Compound & Symmetry & Case & Theory & Remark & Result \\
\hline
aluminium nitride & - & Ga_Al–C_N complex, charge -1, atom: Al with 1 C at 1.89 Å and 3 N at 1.91 to 1.92 Å, 1.9 Å from the defect & HSE06 ΔSCF on r2SCAN geometries & such values missed their lab check, which had only other elements & core-level Al 2p binding-energy shift (relative to the perfect crystal) -1.27 eV \\
bixbyite In2O3 & Ia-3 & Ca on In's site, on the In site with 6 O neighbours at a mean 2.18 Å, net spin 2 μB at charge +1 and 1 μB at charge 0 & HSE06 & the same atoms are lower as another defect; from an extrapolated curve; such barriers missed their lab check, and real ones can be far lower & classical capture barrier from the configuration-coordinate curves (electron capture at charge +1) 0.18 eV; Marcus capture barrier (electron capture at charge +1) 0.36 eV \\
the aqueous cleavage of the Si-H bond of SiH(SiH3)2-H (a cluster model of silicon) by F⁻ & - & no further explicit waters, etchant at 1 mol/L, associative path & ωB97M-V/C-PCM//B3LYP-D4 & this method missed its lab check; the change with temperature is unreliable; rough, as its top isn't a saddle; with so few waters the barrier may be far off & log10 of the Eyring rate per bond in s⁻¹ (80 °C, 1 mol/L of etchant) -0.3 \\
Mo substituting for Co at the Σ11 (113)[1-10] symmetric tilt grain boundary in fluorite CoSi2 & - & one solute atom per 0.94 nm² & PBEsol & not checked against measurements & segregation energy from its most stable form, off the lattice sites beside an empty Co site, in bulk CoSi2 (negative if bound) (most stable site) -1.57 eV \\
initially bare Cu2O(111), after adsorbing 7.3 HBr per nm² & - & removal of one surface atom as CuBr(g), 1.24 nm² cell & RPBE//r2SCAN+rVV10 & not checked against measurements; a rebuilt layer, which a real surface needn't reach; an upper bound & removal energy (at the easiest site found, with any ligands taken from the surface) 0.78 eV \\
4H-SiC & P63mc & B on Si's site next to Sc on Si's site, 4H polytype, charge -1, spin 1/2, on the hexagonal site of Si and the quasi-cubic site of Si, about Cs symmetry, nucleus: C with 1 B at 1.69 Å, 2 Si at 1.88 Å and 1 Sc at 2.15 Å, with the most spin & r2SCAN on HSE06 geometries & - & net spin on the atom (in its Voronoi cell) 0.588 electrons \\
SiF3I adsorbed on Si-terminated Mo5Si3(110) & - & - & rev-vdW-DF2 & this method missed its lab check on binding energies & harmonic free energy of adsorption at 10 Pa (200 °C) 0.84 eV; harmonic free energy of adsorption at 10 Pa (300 °C) 1.08 eV; harmonic free energy of adsorption at 10 Pa (400 °C) 1.32 eV \\
isolated slab with 8 metal-atom layers built from bulk ferroelectric Pca21 Hf₀.₅Zr₀.₅O₂ in the (101) orientation & - & P ∥ c, alternating Hf/Zr planes, 1 HF(ads)/37 Å² on each face & HSE06 on r2SCAN+rVV10 geometries & not checked against measurements; it may have no barrier to the lower form; sensitive to the arrangement of H; only metastable & vacuum level at the polarization's positive face minus that at its negative face -2.38 eV \\
magnesium aluminium oxide spinel & Fd3̄m & Ti_Al defect & r2SCAN with HSE06 band edges & this method missed its lab check & highest stable charge 1 e; lowest stable charge -1 e \\
Te-doped Si₃Ge (P-4m2, 0.694% of Si sites substituted, 2.5×10²⁰ cm⁻³) & - & ordered alloy, periodic array of neutral dopants, site beside 2 Si and 2 Ge, at the undoped r2SCAN lattice, a competing form, moved to the site beside 4 Si, site symmetry -42m & r2SCAN & not checked against measurements & energy relative to the preferred form with site symmetry mm2 0.22 eV; mean nearest-neighbor distance of Te 2.655 Å; displacement of Te from the lattice site 0.00 Å \\
gallium zinc oxide (amorphous, 2 Ga per 1 Zn) & - & Ga atom (bonded to 4 O; 3.96 Å from the defect) at an O vacancy (charge +2; the missing O was bonded to 2 Ga and 1 Zn; nearest metals Ga at 2.3 Å, Zn at 2.3 Å, Ga at 2.4 Å, Ga at 3.1 Å and Ga at 3.4 Å) & HSE06 on r2SCAN geometries & such values missed their lab check; a learned potential made the glass & quadrupole coupling C_Q of ⁷¹Ga -12.1 MHz \\
gaseous LaEt2(NH2) & - & name: amidodiethyllanthanum & binary-encounter-Bethe (BEB) theory on G0W0 levels//ωB97X-D3(BJ) & not checked against measurements & total electron-impact ionization cross section at 50 eV 22.3 Å²; total electron-impact ionization cross section at 70 eV 23.0 Å²; total electron-impact ionization cross section at 100 eV 21.9 Å²; total electron-impact ionization cross section at 200 eV 16.9 Å²; total electron-impact ionization cross section at 500 eV 9.67 Å²; total electron-impact ionization cross section at 1000 eV 5.80 Å² \\
cleavage of the Si–Ge bond by HF in water for the SiF₃-Ge(SiH₃)₃ cluster model of SiGe & - & with 3 extra explicit water molecules and 1 M etchant, via an associative route & PBE0-D3(BJ)/SMD//B3LYP-D4 & this method missed its lab check; in ωB97M-V/SMD it lies below a neighboring minimum, so is no barrier from that side & Gibbs energy of the first transition state relative to the separated reactants (Si-F forms and H transfer, 25 °C) 29.7 kJ/mol; Gibbs energy of the third transition state relative to the separated reactants (Si-O forms and H transfer, 25 °C) 57.4 kJ/mol \\
one lead atom on an unsupported 1T-phase HfSe₂ monolayer with one selenium vacancy on the upper side & - & at the highest point of the minimum-energy path through the sheet & r2SCAN+rVV10 & - & height above the sheet's mid-plane -1.13 Å; Bader charge of Pb 0.03 e; shortest Pb-Se distance 2.58 Å; shortest Pb-Hf distance 2.74 Å; deformation energy of the sheet 3.71 eV \\
hydroxylated monoclinic HfO₂(001) surface (7.6 bridging OH/nm²) & - & surface O atom (bonded to H and 2 Hf, and to Hf of the adsorbate; level with the adsorbate-free surface's top heavy atom) beside the adsorbed product of the step O-Hf(C5H5)(NMe2)2* + H2O → O-Hf(C5H5)(NMe2)(OH)* + HNMe2 (earlier: HfCp(NMe2)3 binds at O-H and loses NMe2 as HNMe2), 0.95 nm⁻² coverage & r2SCAN+rVV10 & the product may have lower forms & bond length O-H 0.96 Å; shortest bond length O-Hf 2.18 Å; longest bond length O-Hf 2.26 Å; bond length O-Hf (to the adsorbate) 2.17 Å \\
gallium zinc oxide (amorphous, 1 Ga per 5 Zn) & - & Zn atom (bonded to 4 O; 2.99 Å from the defect) at an O vacancy holding one H (charge +1; as H on metal; the missing O was bonded to 2 Ga and 1 Zn; nearest metals Ga at 1.7 Å, Zn at 2.0 Å, Ga at 2.9 Å, Zn at 3.1 Å and Ga at 3.4 Å) & r2SCAN & such values missed their lab check; a learned potential made the glass & quadrupole coupling C_Q of ⁶⁷Zn 47.0 MHz; field-gradient asymmetry η 0.38 \\
indium zinc oxide (amorphous, 2 In per 1 Zn) & - & In atom (with a share of the trapped electrons; neighbours O at 2.08, 2.09, 2.13 and 2.33 Å; nearest metal In at 2.89 Å; 1.95 Å from the defect) at an O vacancy with one H 3.3 Å away (charge -1; as H on metal; the missing O was bonded to 3 In and 1 Zn; the metals nearest to the vacant site are In at 1.8 Å, In at 1.9 Å, In at 2.0 Å, In at 3.4 Å and In at 3.5 Å) & r2SCAN & such values missed their lab check, which had only other elements; a learned potential made the glass; metals trap two of the electrons, and in HSE06 such forms are almost never as stable as charge +1 & quadrupole coupling C_Q of ¹¹⁵In 118 MHz; field-gradient asymmetry η 0.71 \\
amorphous-phase ZrSiO₄ & - & one H2O molecule, at one cell's bottleneck, in a ring of 4 Zr, 3 Si and 7 O atoms, centred 2.29 Å from the nearest atom of the undisturbed glass, closest contact H to O 1.90 Å & r2SCAN+rVV10 & not checked against measurements; a learned potential made the glass; for the intact gas, which may also react with the glass & barrier to permeation (highest point of the easiest path through the glass, relative to the free gas) -0.23 eV; barrier to diffusion (highest point of the easiest path through the glass, relative to the lowest site) 1.06 eV; zero-point correction to the barrier to permeation 0.11 eV \\
F at an interstitial site in amorphous In-Ga-Zn oxide (In:Ga:Zn = 10:1:1 at. ratio) & - & - & DD-PBE0 & a learned potential made the glass; not checked against measurements; a lower hop is often missed; one hop doesn't show how mobile it is; the sites that gave a value needn't be typical & standard deviation over sites of the lowest single-hop barrier (charge -1, F moves to another place) 0.51 eV \\
H-terminated Si(001)-(2×1) except at the reaction site & - & reaction SiH2Br2(g) → SiH2Br* + Br* (dissociative adsorption) at neighbouring atoms of two dimers in one row (bare Si and bare Si), surface supercell of 2.36 nm² & ωB97M-V//r2SCAN+rVV10 & r2SCAN+rVV10 missed its lab check on barriers; a barrierless path may exist & activation barrier (from the adsorbed state) 0.01 eV; transition-state energy (relative to the separated reactants) -0.72 eV; reverse barrier 2.28 eV; overall barrier (largest rise from any state to a later one) 0.01 eV \\
CH₃CC* → CH₂CC* + H* over the clean Al-terminated D023-ZrAl₃(110) surface & - & - & RPBE//rev-vdW-DF2 & not checked against measurements & reaction energy (each species adsorbed separately) 0.12 eV \\
hydroxylated rutile SnO2(110), with 4.7 terminal OH and 4.7 bridging OH per nm² & - & C atom (in C2H6GaO; bonded to 2 H, C and Ga) of the adsorbed product of the step O-GaEt2* + H2O → O-GaEt(OH)* + C2H6 (earlier: GaEt3 binds at O-H and loses Et as C2H6), coverage 0.78 per nm² & r2SCAN ΔSCF on r2SCAN+rVV10 geometries & not checked against measurements; the product may have lower forms & core-level C 1s binding-energy shift (relative to C bonded to 2 H, C and Ga in gaseous GaEt3) -0.20 eV; initial-state part of the C 1s shift (relative to C bonded to 2 H, C and Ga in gaseous GaEt3) 0.69 eV; final-state (screening) part of the C 1s shift (relative to C bonded to 2 H, C and Ga in gaseous GaEt3) -0.89 eV \\
(1̄11)-oriented HfF₄ surface & - & reaction Hf(hfac)3* + F* → Hf vacancy + HfF(hfac)3(g) at a top Hf atom (originally bonded to 6 F), cell area 1.78 nm² & rev-vdW-DF2//r2SCAN+rVV10 & not checked against measurements; a state may be metastable & desorption energy of the etch product 1.97 eV \\
InN:O (P6₃mc) with [O] = 4.5×10²⁰ cm⁻³ (1.39% of N sites) & - & periodic dopants in charge state q = 0, undoped lattice parameters from r2SCAN, w/o SOC & TASK on r2SCAN geometries & not checked against measurements & Fermi level above the conduction band edge (undoped host with as many electrons in rigid bands) 1.173 eV; density of states at the Fermi level (undoped host with as many electrons in rigid bands) 9.7e+20 per eV per cm³ \\
InGaZnO₄ (amorphous, quench rate = 3 K/ps) & - & O atom (bonded to 1 In, 1 Ga and 2 Zn; 2.82 Å from the defect) (the higher in coupling of 2 such) at an O vacancy with one H 3.7 Å away (charge -1; as H on metal; the missing O was bonded to 1 In, 1 Ga and 2 Zn; the metals nearest to the vacant site are Ga at 1.2 Å, Ga at 1.7 Å, Ga at 2.8 Å, Zn at 3.0 Å and In at 3.3 Å) & HSE06 on r2SCAN geometries & such values missed their lab check; a learned potential made the glass; it may ionize in a larger cell; metals trap two of the electrons, and in HSE06 such forms are almost never as stable as charge +1 & quadrupole coupling C_Q of ¹⁷O 3.69 MHz \\
germanium & - & Sb_Ge–S_Ge complex, charge-state-specific ground-state geometry & HSE06 & - & relaxation volume (charge +1, Fermi level at the valence band top) 11.7 Å³; relaxation volume (charge +1, Fermi level at the conduction band bottom) 19.8 Å³; slope of the formation energy with tensile biaxial strain in the (001) plane (charge +1, Fermi level at the valence band top) -69 meV/%; slope of the formation energy with tensile strain under uniaxial stress along [110] (charge +1, Fermi level at the valence band top, minimum over orientations) -74 meV/%; slope of the formation energy with tensile strain under uniaxial stress along [110] (charge +1, Fermi level at the valence band top, maximum over orientations) 7 meV/% \\
interstitial O near the interface of amorphous HfO2 on amorphous Al2O3 & - & 4.9 Å into the amorphous Al2O3 from interface 1, bonded to 2 Al + 1 O at charge 0, bonded to 3 Al at charge -2 & HSE06 & one site in one model; a metastable level; the defect moves or rebonds away from this site; not converged with the cell's size; its depth differs with its charge; this method missed its lab check; includes rebonding & mass-weighted displacement ΔQ between the charge states (0/-1) 15.9 amu^½ Å \\
Al-O cleavage reaction in the wet etch of Al silicate by aqueous H₂PO₄⁻ (model cluster Al(OH)₂(H₂O)-OSi(OH)₃) & - & with 3 more explicit water molecules and 1 mol dm⁻³ etchant, entering group attaches to the metal first, not the most favourable route found & PBE0-D3(BJ)/SMD//B3LYP-D4 & this method missed its lab check; the metal has fewer neighbors than in many solids, so may react far more easily than its film; the metal may hold too few waters; ωB97M-V's barriers on metals are below measured ones; forms with a further bridge, which can be much lower, were left out & Gibbs energy barrier at 25 °C (largest rise from the reactants or any minimum reached first) 48.0 kJ/mol \\
amorphous indium gallium zinc oxide with an atomic ratio of In:Ga:Zn = 1:1:2 & - & Zn atom (bonded to 4 O; 3.48 Å from the defect) at an O vacancy with one H 3.7 Å away (charge -1; as H on metal; the missing O was bonded to 2 Ga and 1 Zn; the metals nearest to the vacant site are Zn at 1.4 Å, In at 1.9 Å, Zn at 2.3 Å, Ga at 3.0 Å and Zn at 3.3 Å) & r2SCAN & not checked against measurements; a learned potential made the glass; metals trap two of the electrons, and in HSE06 such forms are almost never as stable as charge +1; without the cell's charged background, about 0.2 eV higher per unit of positive charge; with the core hole its sign may differ & initial-state Zn 1s binding-energy shift (relative to its element's mean in the defect-free film) -0.06 eV; initial-state Zn 1s binding-energy shift (relative to the same atom without the defect) 0.15 eV \\
(Zn, O)-codoped rock-salt Al₀.₆₇Sc₀.₃₃N with 4.17% of the cations replaced by Zn and 4.17% of the anions by O & - & cell and ions relaxed to zero stress, single Al₃₀Sc₁₆Zn₂N₄₆O₂ SQS cell & PBEsol & the same calculation in r2SCAN+rVV10 missed its lab check & energy relative to the wurtzite phase 50.8 meV per formula unit \\
α-aluminium oxide & - & Cuᵢ–N_O complex, charge +3, spin 3/2, about C1 symmetry, nucleus: O with 4 Al at 1.90 to 2.09 Å and 1 Cu at 1.98 Å, 3.9 Å from the atom with the most spin & HSE06 & - & principal ¹⁷O hyperfine value (smallest in size) -2.53 MHz; principal ¹⁷O hyperfine value (middle in size) -2.62 MHz; principal ¹⁷O hyperfine value (largest in size) -18.6 MHz; core-polarization part of the isotropic ¹⁷O hyperfine coupling 3.98 MHz \\
subsurface O interstitial in Ru(0001) & - & 9 O adatoms per cell (15.7 nm⁻²), the most weakly bound one moved to its preferred subsurface site no deeper than 2.15 Å while the rest remain adsorbed & rev-vdW-DF2 & - & height of O above the clean surface's top atoms -1.25 Å; distance from O to the nearest Ru 1.91 Å; distance from O to the nearest other O of the layer 3.30 Å; Bader charge of O -0.90 e \\